With LAK ΔSCF on r2SCAN geometries, we obtain for an O atom (bonded to 2 Al at 1.72 to 1.74 Å and 1 La at 2.36 Å; bonded to the added La; 2.8 Å into the amorphous Al2O3 from the electrode's outer plane) at La on Ta's site (0.8 Å outside the electrode's outer plane) in a stack of amorphous Al2O3 between TaN(001) electrodes with 4.8 more O per nm² (remark: atoms' shifts narrowly missed their lab check; one small model of the interface; the stack has a lower, rebuilt form; includes a wider rearrangement of the stack; atoms move off their sites; the oxide's binding energies are probably too high) a Fermi-level-referenced O 1s binding energy (calibrated with one measured line) of 531.38 eV. Calculations on an O atom (in AlHO; bonded to H and Al) of the adsorbed product of the step (O)2AlCl* + H2O → (O)2Al(OH)* + HCl (earlier: AlCl3 monomer binds at O-H and loses Cl as HCl, then the grafted group loses Cl as HCl to another O-H) on hydroxylated α-Al₂O₃ (0001) facet with bridge-bonded OH at a surface concentration of 15.3/nm² (surface concentration Γ = 0.73 nm⁻²) with PBEsol ΔSCF on r2SCAN+rVV10 geometries (remark: its lab check passed, but had no case like this; the product may have lower forms) yield a binding energy Eb of the oxygen 1s level with respect to the vacuum level of the surface without adsorbates (calibrated to one measured line) of 535.50 eV and an O 1s BE shift from the substrate signal of 1.16 eV. Calculations on a surface O atom (bonded to 2 In, and to Si of the adsorbate; 0.2 Å above the adsorbate-free surface's top heavy atom) beside reacted SiCl4 (split into Cl3Si (on O) and Cl (on In)) on In₂O₃(111) (bixbyite, clean surface) (surface concentration Γ = 0.56 nm⁻²) with r2SCAN ΔSCF on r2SCAN+rVV10 geometries (remark: its lab check passed, but had no case like this; other products may be lower) yield a binding energy Eb of the oxygen 1s level with respect to the vacuum level of the surface without adsorbates (calibrated to one measured line) of 536.82 eV, an O 1s BE shift from the substrate signal of 1.88 eV, an initial-state contribution to the O 1s core-level shift relative to the substrate peak of 1.07 eV and a final-state component of the O 1s CLS (referenced to the substrate line) of 0.81 eV. Calculations on a surface O atom (bonded to H and 3 La; 0.2 Å below the adsorbate-free surface's top heavy atom) beside reacted SiHCl3 (split into Cl2HSi (on O) and Cl (on La)) on (0001) face of hexagonal-phase La₂O₃ after hydroxylation, with OH at an areal density of 10.0 nm⁻² (surface concentration Γ = 0.83 nm⁻²) with r2SCAN ΔSCF on r2SCAN+rVV10 geometries (remark: its lab check passed, but had no case like this; one of several forms of this termination; the surface is metastable, as it has a lower form; other products may be lower; a little less sure, as it converged slowly) yield a binding energy Eb of the oxygen 1s level with respect to the vacuum level of the surface without adsorbates (calibrated to one measured line) of 534.05 eV. Calculations on an O atom (bonded to C; 4.7 Å above the adsorbate-free surface's top heavy atom) of intact adsorbed Mo(CO)6 on hydroxyl-covered wurtzite-type ZnO(0001) bearing 5.6 bridge-bonded OH groups per square nanometer (surface concentration Γ = 0.92 nm⁻²) with HSE06 ΔSCF on r2SCAN+rVV10 geometries (remark: its lab check passed, but had no case like this; the slab has an unscreened polarization field; the slab's own field lowers the top's lines by roughly 0.2 eV against the substrate's; a bond of the surface opens) yield a binding energy Eb of the oxygen 1s level with respect to the vacuum level of the surface without adsorbates (calibrated to one measured line) of 535.77 eV and an O 1s BE shift from the substrate signal of 2.66 eV. With PBEsol ΔSCF on r2SCAN+rVV10 geometries, we obtain for an O atom (in C2H3O; bonded to C, and to 3 Ta of the surface) of reacted acetic acid (split into C2H3O (on Ta), O (on Ta) and H (on Ta)) on bare θ-TaN(0001), ending in Ta (surface concentration Γ = 1.12 nm⁻²) (remark: its lab check passed, but had no case like this; the surface is metastable, as it has a lower form; other products may be lower) an O 1s core-level binding energy relative to EF (calibrated against one experimental peak) of 532.47 eV. Calculations on an O atom (in C4O4W; bonded to C; one of 4 alike) of the adsorbed product of the step W(CO)5* → W(CO)4* + CO* (earlier: W(CO)6 dissociates at its bond to CO) on bare (111)-oriented aluminum surface (surface concentration Γ = 0.91 nm⁻²) with PBEsol ΔSCF on r2SCAN+rVV10 geometries (remark: its lab check passed, but had no case like this; the product may have lower forms; a charge-transfer final state, so the main line may lie higher) yield an O 1s core-level binding energy relative to EF (calibrated against one experimental peak) of 532.35 eV. Calculations on a surface O atom (bonded to H, and to Al of the adsorbate; accepting an H bond from O; 0.9 Å above the adsorbate-free surface's top heavy atom) beside reacted AlEt3 (split into C4H11AlO (with OH from the slab, with no bond to the surface) and C2H5 (on Si)) on Si₀.₅Ge₀.₅(100) with all dimers as OH–Si–Ge–H, alternating in orientation along the row (surface concentration Γ = 0.82 nm⁻²) with HSE06 ΔSCF on r2SCAN+rVV10 geometries (remark: its lab check passed, but had no case like this; one random arrangement of the alloy; other products may be lower) yield a binding energy Eb of the oxygen 1s level with respect to the vacuum level of the surface without adsorbates (calibrated to one measured line) of 536.34 eV.